DFT results

When CoMgAs2O7 in P21/c, No. 14 is calculated with r2SCAN+U, the largest spin moment within a sphere is 2.57 μB and the best other order less best altermagnet is -0.3 meV per magnetic atom.
We ran r2SCAN on CuPt2YSi2 in P-3m1, No. 164 and found that its shear modulus is 28.8 GPa, its Young's modulus is 81.1 GPa, its Poisson ratio is 0.41, its density is 10 g/cm³, its hydrostatic bulk modulus is 142 GPa and its universal anisotropy index is 15.
We ran r2SCAN on Fe4VTi5 in P4/mmm, No. 123 and found that its electrons per atom (filled shells, Ti 3d) is 2.9, its band centre from the Fermi level (filled shells, Ti 3d) is -2.23 eV, its electrons per atom (filled shells, V 3d) is 3.9, its band centre from the Fermi level (filled shells, V 3d) is -1.62 eV, its electrons per atom (filled shells, Fe 3d) is 7.0 and its band centre from the Fermi level (filled shells, Fe 3d) is -2.02 eV.
When C3H10Br3NSn in P21, No. 4 is calculated with r2SCAN+rVV10, the elastic constant (C46) is 1.6 GPa.
We ran r2SCAN on BaMg2AuGa in I4mm and found that its quadrupole coupling size (Mg) is 4.48 MHz, its highest NQR line (Mg) is 1.30 MHz, its field gradient Vzz (Ga) is 2.49 ×10²¹ V/m², its field gradient's asymmetry (Ga) is 0.00, its quadrupole coupling size (Ga) is 10.3 MHz and its highest NQR line (Ga) is 5.15 MHz.
We ran r2SCAN on Y5PtAu2 in Pbam and found that its plasma frequency is 2.25 eV, its rms Fermi velocity is 2.39 ×10⁵ m/s, its resistivity times mean free path is 26.5 ×10⁻¹⁶ Ω m², its lowest plasma frequency is 1.62 eV, its highest plasma frequency is 2.74 eV and its resistivity times mean free path along best axis is 22.0 ×10⁻¹⁶ Ω m².
When NH4MgPO4·6H2O in Pmn21, No. 31 is calculated with r2SCAN+rVV10, the hole mass (along b) is 7.0 m_e and the hole mass (along a) is 47 m_e.
We ran r2SCAN+rVV10 on C18H15ClN4O2 in P-1, No. 2 and found that its field gradient Vzz (Cl) is -1.52 ×10²¹ V/m², its field gradient's asymmetry (Cl) is 0.97, its quadrupole coupling size (Cl) is 2.99 MHz and its highest NQR line (Cl) is 1.72 MHz.
When Zn4Au4Ag in I4/m, No. 87 is calculated with r2SCAN, the energy of formation is -0.14 eV/atom.
When C12H23NO6 in P1, No. 1 is calculated with r2SCAN+rVV10, the elastic constant (C44) is 4.6 GPa, the elastic constant (C55) is 6.3 GPa, the elastic constant (C66) is 8.5 GPa, the elastic constant (C14) is 1.2 GPa, the elastic constant (C15) is -0.1 GPa and the elastic constant (C16) is -1.7 GPa.
We ran r2SCAN on InAu6Sc2 in C2/m, No. 12 and found that its shear modulus is 28.5 GPa, its Young's modulus is 79.3 GPa, its Poisson ratio is 0.39, its density is 13.8 g/cm³, its hydrostatic bulk modulus is 121 GPa and its universal anisotropy index is 3.6.
We ran r2SCAN+U on InMnNaF6 in P42nm, No. 102 and found that its electrons per atom (filled shells, Mn 3d) is 5.1, its band centre from the valence band top (filled shells, Mn 3d) is -1.52 eV, its electrons per atom (filled shells, In 5s) is 0.4, its band centre from the valence band top (filled shells, In 5s) is -6.61 eV, its electrons per atom (filled shells, In 5p) is 0.5 and its band centre from the valence band top (filled shells, In 5p) is -4.98 eV.